With r2SCAN+rVV10 with HSE06 band edges, we obtain for a film of hexagonal WSe₂(0001) on rhombohedral MgAl₂Se₄(0001) a barrier height for holes going from WSe₂ to MgAl₂Se₄ of 0.249 eV and a barrier height for electrons going from MgAl₂Se₄ to WSe₂ of -0.294 eV. With r2SCAN+rVV10, we obtain for Fm-3m Pt(110) on Pnma Rb2ZnCl4(001) a minimum atom–atom distance between film and substrate of 2.42 Å and an interface dipole potential of 1.93 eV. Calculations on BLG with r2SCAN+rVV10 (remark: this method failed a lab check: work of separation) yield a separation energy per unit area of 0.316 J/m^2. Calculations on Ca₂Hf₃LiO₁₂YZr in P4₁, No. 76 with r2SCAN yield a ρ of 6.61 g/cm³, an E_compound − E_competing phases of 45 meV atom⁻¹ and an E_coh of 7.01 eV per atom. With r2SCAN+rVV10 with HSE06 band edges, we obtain for a film of tetragonal PbF₄(001) on cubic CdS(100) a barrier height for holes going from PbF₄ to CdS of -3.31 eV and a barrier height for electrons going from CdS to PbF₄ of -1.66 eV. Calculations on a film of rock-salt MgO(100) on tetragonal TlSe(211) with r2SCAN+rVV10 with HSE06 band edges yield a barrier height for holes going from MgO to TlSe of -2.17 eV and a barrier height for electrons going from TlSe to MgO of 4.00 eV. Calculations on the MgO(001)/Ir(001) interface with r2SCAN+rVV10 with HSE06 band edges yield a barrier height ΦBn of 3.90 eV. With r2SCAN+rVV10, we obtain for the rhombohedral LaAlO₃(011̄2)/cubic GaP(100) interface, lattice match 2 a minimum atom–atom distance between film and substrate of 1.84 Å. With r2SCAN, we obtain for Si₂Ti₃ in P4/mbm, No. 127 a ρ of 4.38 g/cm³, an E_compound − E_competing phases of 13 meV atom⁻¹, an E_coh of 5.47 eV per atom and a DOS(EF) of 0.75 per eV per atom. With r2SCAN+rVV10, we obtain for the fluorite CaF₂(110)/α-SrTa₂O₆(100) interface a work of separation per unit area of 1.10 J/m^2, a minimum atom–atom distance between film and substrate of 2.29 Å and an interface dipole potential of -0.308 eV. With HSE06 with spin–orbit coupling, we obtain for CdSe/In0.5Al0.5As on CdS0.5625Se0.4375(110) a barrier height for holes going from CdSe to In₀.₅Al₀.₅As of -0.583 eV, a calculated band gap of CdSe of 1.35 eV and a calculated band gap of In₀.₅Al₀.₅As of 1.18 eV. With HSE06 with spin–orbit coupling, we obtain for the interface of Ge with Si₁₋ₓSnₓ (x = 0.03125) on a (110) Ge substrate a barrier height for electrons going from Ge to Si₀.₉₆₈₇₅Sn₀.₀₃₁₂₅ of -0.419 eV, a barrier height for holes going from Ge to Si₀.₉₆₈₇₅Sn₀.₀₃₁₂₅ of 0.503 eV, a calculated band gap of Ge of 0.716 eV and a calculated band gap of Si₀.₉₆₈₇₅Sn₀.₀₃₁₂₅ of 0.800 eV. Calculations on Cmcm InI(001) on I41/amd YVO4(100) with r2SCAN+rVV10 with HSE06 band edges yield a barrier height for holes going from InI to YVO₄ of 3.83 eV and a barrier height for electrons going from YVO₄ to InI of 0.790 eV. Calculations on P-1 In4Sn3O12(001) on R-3c RhF3(0001) with r2SCAN+rVV10 yield a work of separation per unit area of 1.98 J/m^2, a minimum atom–atom distance between film and substrate of 1.93 Å and an interface dipole potential of -1.36 eV. Calculations on I4/mcm CuAl2(211) on P3121 AlPO4(10-10), fit 2 with r2SCAN+rVV10 with HSE06 band edges (remark: this method failed a lab check: a barrier's change between two metals on one substrate) yield a barrier height ΦBn of 0.809 eV and a barrier height ΦBp of 7.03 eV. Calculations on the cubic TiRu(110)/cubic BaZrO₃(100) interface, lattice match 3 with r2SCAN+rVV10 (remark: this method failed a lab check: work of separation) yield a work of separation per unit area of 2.10 J/m^2.